DFT results

Crystal & Space group & System & Theory & Remark & Result \\
\hline
incoming H atom adsorbed on Ru(0001) with 12.6 Si per nm² already on the surface & - & A = 1.59 nm² & rev-vdW-DF2 & an adsorbed state may be short-lived; the layer has a lower arrangement that the search missed; the search may have missed a lower arrangement of the layer & q$_{ads}$ (Bader) -0.63 e; change in work function due to adsorption -0.03 eV; highest-frequency harmonic mode of the adsorbate 2077 cm⁻¹ \\
amorphous SiO$_2$ with 4.1 OH/nm² & - & band of the antisymmetric deformation of CH3 bonded to O (6 modes per cell) at the reacting site after the step O-H* + Si(nPr)(OMe)3 → O-Si(OMe)3* + C3H8, simulation cell of 1.5 nm² & r²SCAN+rVV10 & such values missed their lab check in r2SCAN+rVV10; one small patch, and a learned potential made the glass; the product may have lower forms & harmonic wavenumber of the lowest mode in the band 1483 cm⁻¹; harmonic vibrational frequency of the band's highest mode 1496 cm⁻¹ \\
monoclinic HfO2 & P21/c & S on O's site next to interstitial H, on the O site with 3 Hf neighbours at a mean 2.08 Å, net spin 0 μB at charge +3 and 1 μB at charge +2 & HSE06 & it has rearranged away from the named sites; one charge is never the lowest (negative U); such values missed their lab check & structural relaxation energy of the q = +3 state from the atomic positions of the q = +2 state 2.44 eV; Huang–Rhys factor on the q = +3 potential energy surface, starting from the q = +2 structure 42; 1D effective phonon energy ħΩ, charge +3, +3/+2 CCD 56 meV; structural relaxation energy of the q = +2 state from the atomic positions of the q = +3 state 2.28 eV; Huang–Rhys factor on the q = +2 potential energy surface, starting from the q = +3 structure 72; 1D effective phonon energy ħΩ, charge +2, +3/+2 CCD 29 meV \\
ZrO$_2$($\bar{1}$11) (monoclinic, hydroxylated, bridging OH at 4.5 nm⁻²) & - & N atom (bonded to 3 C, and to Zr of the surface) of intact adsorbed NMe3, θ = 0.75 nm⁻² & PBEsol ΔSCF on r²SCAN+rVV10 geometries & its lab check passed, but had no case like this & N 1s core-level binding energy (CLBE, from the surface's pre-adsorption vacuum level, aligned to one measured peak) 404.62 eV \\
reaction Rh(EtCp)(cod)* → Rh(cyclo[CH2CH2CHCHCH2CHCHCH])(EtCp)* + H* on Rh(111) precovered with 5.7 NH per nm² & - & 1.57 nm² cell, cod: 1,5-cyclooctadiene & harmonic transition-state theory on optB88-vdW//rev-vdW-DF2 & the same calculation in rev-vdW-DF2 missed its lab check on clean surfaces' barriers; may be too fast, as any rise to the separated fragments isn't counted & log10 of the forward rate constant in s⁻¹ at 200 °C 1.8; log10 of the forward rate constant in s⁻¹ at 300 °C 3.7; log10 of the forward rate constant in s⁻¹ at 400 °C 5.1 \\
tellurantimony (Sb$_2$Te$_3$) & - & Pb at the Sb position & HSE06 & - & nearest-neighbour Pb–Te distance, charge state -1 3.14 angstrom; Δr(Pb) from the lattice site, q = -1 0.08 angstrom \\
monoclinic Ga$_2$O$_3$ & - & Zn at the Ga position next to an interstitial H atom, charge +1, spin 1/2, on the Ga site with 4 O at a mean 1.84 Å, about C1 symmetry, nucleus: H with 1 O at 1.02 Å, part of the defect, 3.27 Å from the atom with the most spin & DD-PBE0 on HSE06 geometries & - & ¹H isotropic hyperfine coupling constant 0.00 MHz; axial component b of the ¹H hyperfine tensor (with A∥ = a + 2b) 1.76 MHz; N↑ − N↓ in the atom's Voronoi cell 0.000 electrons \\
Ru_2 cluster on fluorinated α-Al$_2$O$_3$(0001) (15.3 bridging F/nm²) & - & most stable flat-lying geometry & r²SCAN+rVV10 & - & r$_{min}$(Ru-Ru) within the cluster 2.09 angstrom; shortest distance to a surface F atom 3.07 angstrom; cluster charge by Bader (QTAIM) partitioning 0.08 e; net Hirshfeld spin moment of the cluster 4.0 Bohr magnetons; adhesion energy relative to the free cluster frozen in its supported geometry (positive = bound) 0.27 eV \\
Si(110), with one H on each top Si atom & - & etch step (*Si)(*SiH)SiCl2 + HCl(g) → (*Si)SiCl3 + *SiH2 (HCl breaking the Si-Si chain bond; once the site has reacted with 1 HCl), 1.25 nm² cell & rev-vdW-DF2//r²SCAN+rVV10 & not checked against measurements & reactant adsorption energy (negative if bound) -0.24 eV \\
ZrN & Fm$\bar{3}$m & Br at a vacancy trap on the Zr sublattice & RPBE on rescaled r²SCAN geometries & not checked against measurements; the small cell strains the interstitial, raising its energy & log10 of the vacancy concentration per host atom required to trap 50% of the Br at 100 °C -57.0; log10 of the vacancy concentration per host atom required to trap 50% of the Br at 400 °C -31.9; log10 of the vacancy concentration per host atom required to trap 50% of the Br at 800 °C -20.2 \\
amorphous In-Ga oxide (In:Ga = 2:1) & - & O atom (bonded to 2 In and 2 Ga at 1.98 to 2.19 Å), defect-free, quenched sample 4 & r²SCAN & such values missed their lab check; a learned potential made the glass & C_Q (e²qQ/h) of ¹⁷O 1.71 MHz; asymmetry η$_Q$ of the quadrupole coupling tensor 0.59 \\
molybdenite (MoS$_2$) & P6$_3$/mmc & C at the S position next to C at the S position, 2H polytype, at the measured lattice, charge -2, D3h symmetry, local vibrational mode: the 4th highest of 4, mostly of atoms other than the defect's C and C, in a phonon gap & r²SCAN & its lab check passed, but had no case like this & harmonic vibrational frequency shift on substituting ¹³C for both ¹²C atoms of the defect -0.5 cm⁻¹ \\
4H-SiC & P63mc & C on Si's site next to a vacancy of Si, on the hexagonal site of Si and the quasi-cubic site of Si, net spin 2 μB at charge -2 and 1 μB at charge -3 & DD-r²SCAN & the spin is unsure & triple acceptor level (2−/3−) above E$_v$ 2.94 eV; triple acceptor level (2−/3−) below E$_c$ 0.56 eV \\